{"formula": "interstitial O at the coincidence interface of B20 CoSi(001) with TiN(001)", "case": "solute coverage 1 atom per 0.77 nm², 4:9 coincidence cell, 0° rotation, TiN strained -2.4% and -2.4%", "xc": "DFT-PBEsol", "remark": "not checked against measurements; an idealized interface, with no sites tried inside the TiN; the interface was relaxed in a higher electronic state", "segregation energy at the most stable site, relative to an interstitial site in bulk CoSi (negative = favourable) [eV]": -3.59}
{"formula": "interstitial H at the coincidence interface of B20 CoSi(001) with O-terminated α-quartz SiO2(0001)", "case": "solute coverage 1 atom per 1.54 nm², 8:7 coincidence cell, 0° rotation, SiO₂ strained 2.9% and 1.8%", "xc": "RPBE", "remark": "not checked against measurements; an idealized interface, with no sites tried inside the SiO2; the partner has distorted; the host has moments that may be an artifact; the interface was relaxed in a higher electronic state", "segregation energy at the most stable site, relative to an interstitial site in bulk CoSi (negative = favourable) [eV]": -1.06}
{"formula": "interstitial C at the coincidence interface of B20 CoSi(001) with two sheets of graphene", "case": "one solute atom per 0.77 nm², matched at 4:15 surface cells, rotated by 15°, graphene strained by 0.8% and -3%", "xc": "rev-vdW-DF2", "remark": "not checked against measurements; an idealized interface, with no sites tried inside the graphene; the interface was relaxed in a higher electronic state", "segregation energy at the most stable site, relative to an interstitial site in bulk CoSi (negative = favourable) [eV]": -2.34}
{"formula": "interstitial H at the coincidence interface of B20 CoSi(001) with bcc Ta(110)", "case": "one solute per 1.15 nm² of interface, lattice-matched at 6:15 surface cells with a 1° twist, mismatch strain of 2.7% and -3.2% taken up by Ta", "xc": "DFT-r2SCAN", "remark": "not checked against measurements; an idealized interface, with no sites tried inside the Ta; the host has moments that may be an artifact; the interface was relaxed in a higher electronic state", "segregation energy at the most stable site, relative to an interstitial site in bulk CoSi (negative = favourable) [eV]": -1.37}
{"formula": "interstitial C at the coincidence interface of B20 CoSi(001) with Ru(0001)", "case": "one solute per 0.96 nm² of interface, lattice-matched at 5:15 surface cells with a 11.6° twist, mismatch strain of 2.5% and -1.4% taken up by Ru", "xc": "DFT-PBEsol", "remark": "not checked against measurements; an idealized interface, with no sites tried inside the Ru; the interface was relaxed in a higher electronic state", "segregation energy at the most stable site, relative to an interstitial site in bulk CoSi (negative = favourable) [eV]": -3.46}
{"formula": "interstitial O at the coincidence interface of B20 CoSi(001) with Ti(0001)", "case": "one solute per 1.15 nm² of interface, lattice-matched at 6:15 surface cells with a 0° twist, mismatch strain of 3.4% and -0.5% taken up by Ti", "xc": "DFT-r2SCAN", "remark": "not checked against measurements; an idealized interface, with no sites tried inside the Ti; the partner has distorted; may not be fully relaxed; the host has moments that may be an artifact; the interface was relaxed in a higher electronic state", "segregation energy at the most stable site, relative to an interstitial site in bulk CoSi (negative = favourable) [eV]": -6.01}
{"formula": "interstitial C at the coincidence interface of B20 CoSi(001) with Ta-terminated WC-type TaN(0001)", "case": "solute coverage 1 atom per 1.54 nm², 8:21 coincidence cell, 0° rotation, TaN strained -0.5% and -1.5%", "xc": "RPBE", "remark": "not checked against measurements; an idealized interface, with no sites tried inside the TaN; the interface was relaxed in a higher electronic state", "segregation energy at the most stable site, relative to an interstitial site in bulk CoSi (negative = favourable) [eV]": -3.41}